DFT results

Q: What does r²SCAN shifted to the HSE06 gap give for BaScHO2 [P3221]?
A: The n(0) is 2.02, the electronic part of the relative permittivity (εel) is 4.07, the index of refraction at 589 nm is 2.07, the Δn(λ → ∞) is 0.036, the birefringence (λ = 589 nm) is 0.041 and the Abbe number Vd is 30.

Q: What does r²SCAN+rVV10 shifted to the HSE06 gap give for the yttrium scandium selenide YScSe3 [C2]?
A: The n(0) is 2.71, the electronic part of the relative permittivity (εel) is 7.36, the index of refraction at 589 nm is 3.09, the Δn(λ → ∞) is 0.018, the birefringence (λ = 589 nm) is 0.115 and the photon energy at which the direct absorption coefficient reaches 1 μm⁻¹ is 2.41 eV.

Task: estimate the r²SCAN shifted to the HSE06 gap result for ScNa2SbS4 [Imma].
Answer: n(0) 2.70, electronic part of the relative permittivity (εel) 7.31, index of refraction at 589 nm 3.03, Δn(λ → ∞) 0.065, birefringence (λ = 589 nm) 0.086 and photon energy at which the direct absorption coefficient reaches 1 μm⁻¹ 2.70 eV

Task: estimate the r²SCAN+U+rVV10 shifted to the HSE06 gap result for the potassium indium vanadium chloride KInVCl6 [P-31c].
Answer: n(0) 1.75, electronic part of the relative permittivity (εel) 3.05, index of refraction at 589 nm 1.79, Δn(λ → ∞) 0.054, birefringence (λ = 589 nm) 0.079 and Abbe number Vd 19